First-principles data

Ga$_2$LuLaO$_6$ (space group R32, rhombohedral) by DFT-PBEsol (remark: doubtful) => hole effective mass m$_h$* harmonically averaged over directions 1.702 m₀
Y2ScGe2 (space group P4/mbm), (100) surface, 3.6 Å film by HISS (remark: doubtful: it includes the strain energy of another functional's geometry) => surface energy γ 1.6 J m⁻²
BaSr3Sn2O8 (space group Cm) by DFT-HSE06 (remark: doubtful: it includes the strain energy of another functional's geometry) => mixing energy relative to Sr$_2$SnO$_4$ and Ba$_2$SnO$_4$ in the Cmce structure 10.31 meV/atom
Y$_2$MgTe$_4$ (010) (space group C2/m, monoclinic), 4.3 Å thick by DFT-PBEsol => ionization energy 5.9 eV
W$_3$Ta$_2$S$_{10}$ (space group Cm, monoclinic), 2D sheet, 2-layer by vdW-DF-C09 => computed bandgap 0.0 eV
ZnSiSb$_2$ (110) (space group I$\bar{4}$2d, tetragonal), 12.8 Å thick by MS1 => electron affinity χ 4.4 eV
Ni₂P₂U (space group I4/mmm), Ni_P⁰ center, 25-atom host supercell by rev-vdW-DF2+SOC => N(E) within ~0.4 eV of E$_F$ 1.338 states/eV per atom, total magnetic moment per cell 6.287 μ_B, maximum local spin moment 1.179 μ_B, maximum absolute local orbital moment 1.512 μ_B
Cu$_2$Au$_3$ (001) (space group C2/m, monoclinic), 4.5 Å thick by DFT-r2SCAN (remark: doubtful: the k-mesh, or the interpolation on it, may be too coarse) => workfunction 4.7 eV
GaZnAu$_2$Sr (space group F222, orthorhombic) by DFT-r2SCAN => N(E) within ~0.4 eV of E$_F$ 0.425 states/eV per atom
Mo$_3$W$_2$Nb (space group Cmmm, orthorhombic) by vdW-DF2 => N(E) within ~0.2 eV of E$_F$ 0.509 states/eV per atom
SrPd3P (space group C2/m), neutral Pd vacancy (12-fold site), 30-atom cell by DFT-PBEsol => N(E) within ~0.4 eV of E$_F$ 0.418 states/eV per atom
MgSrSe$_2$ (10$\bar{1}$0) (space group R$\bar{3}$m, rhombohedral), 9.5 Å thick by DFT-r2SCAN (remark: doubtful: the cells may differ in a second way, such as a distortion that only some of them made, so their differences needn't come from the stated change) => surface energy γ 0.8 J m⁻²
SnZrO$_4$ (110) (space group C2/c, monoclinic), 9.2 Å thick by HISS => computed bandgap 5.3 eV
GaAl$_3$In$_6$P$_{10}$ (space group Pm, monoclinic) by DFT-PBEsol => mass density 4.096 g/cm3, ⟨d$_{NN}$⟩ 2.430 Å, cell length a 6.986 Å, lattice constant b 4.045 Å, c-axis length 16.65 Å, angle between the a and c axes of the conventional cell 97.96 °
Ag$_2$SrGeS$_4$ (001) (space group I222, orthorhombic), 11.4 Å thick by DFT-HSE06 => computed min. direct gap 2.083 eV
Fe2Mo (space group P63/mmc), (10-10) surface, 4.0 Å film by HSEsol => N(E) within ~0.2 eV of E$_F$ 0.516 states/eV per atom, spin polarization around the Fermi energy -29.34 %, maximum local spin moment 3.361 μ_B
InMgCa (10$\bar{1}$0) (space group P$\bar{6}$2m, hexagonal), 6.9 Å thick by vdW-DF2 (remark: doubtful) => N(E) within ~0.2 eV of E$_F$ 0.835 states/eV per atom
PdCo$_2$La$_6$ (11$\bar{2}$0) (space group P$\bar{3}$1m, trigonal), 13.9 Å thick by SG4 => workfunction 2.6 eV
monoclinic Ga2S3 (space group Cc), As substituting for S (site 1 of 3), 1 in 24 by DFT-PBEsol => total magnetic moment per cell 0.988 μ_B, maximum local spin moment 0.194 μ_B
Hf2Ni2BiSb (space group C2/m) by DFT-r2SCAN (remark: doubtful: it includes the strain energy of another functional's geometry) => mixing energy relative to HfNiBi and HfNiSb in the Pmma structure -4.912 meV/atom
Pb3Sn3Se2Te4 (space group Cm), Bi substituting for Pb (site 1 of 3), 1 in 9 by DFT-r2SCAN => cell length a 15.32 Å, lattice constant b 4.481 Å, c-axis length 12.84 Å, average of the 6 shortest interatomic distances from the doping site 3.182 Å, change in cell volume per atom -0.137 %
Hf$_2$PSe$_2$ (space group R$\bar{3}$m, rhombohedral), point defect $\mathrm{Mo_{Hf}}$, 1 out of 14 by HSE06+D3(BJ) (remark: doubtful) => substitution energy 2.8 eV
Au$_8$Pd$_3$ (space group C2/m, monoclinic) by DFT-HSE06 => N(E) within ~0.4 eV of E$_F$ 0.232 states/eV per atom
MoNbN$_2$ (space group Pmma, orthorhombic), neutral point defect $\mathrm{V_{Mo}}$, relative to the pure elements, supercell of 32 atoms by DFT-PBEsol => ΔE$_f$ 1.7 eV
Pd$_5$Sc$_4$Y (110) (space group P4/mmm, tetragonal), 4.7 Å thick by HISS (remark: doubtful: it includes the strain energy of another functional's geometry) => surface energy γ 1.2 J m⁻²
orthorhombic PdS$_2$ (space group Pbca, orthorhombic), 2D sheet, 1-layer slab by rev-vdW-DF2 => ionization energy 5.8 eV
Zr$_2$Mg, (10$\bar{1}$1) slab, approximately 14 Å thick, with Ca on the outermost Mg sites by DFT-r2SCAN => N(E) within ~0.2 eV of E$_F$ 1.002 states/eV per atom
Ta$_5$Si$_3$ (space group Fmmm, orthorhombic), point defect $\mathrm{In_{Si}}$ (10-fold site), 1 out of 12 by DFT-r2SCAN => N(E) within ~0.4 eV of E$_F$ 0.318 states/eV per atom
Pd$_2$Y$_3$ (100) (space group P4/mbm, tetragonal), 3.8 Å thick by MS-PBEl (remark: doubtful: it includes the strain energy of another functional's geometry) => surface energy γ 1.2 J m⁻²
Zn$_5$Ag$_2$Ru (space group C2/m, monoclinic), point defect $\mathrm{Ga_{Zn}}$ (next to 4 Ru and 8 Zn), 1 out of 20 by vdW-DF-cx (remark: doubtful: it includes the strain energy of another functional's geometry) => substitution energy 0.0 eV
Zr3Ta5C8 (space group Cm) by DFT-r2SCAN => cell length a 5.566 Å, lattice constant b 3.214 Å, c-axis length 21.13 Å
Rh4Ni (space group I4/m), (100) surface, 8.8 Å film by HSEsol => workfunction 4.8 eV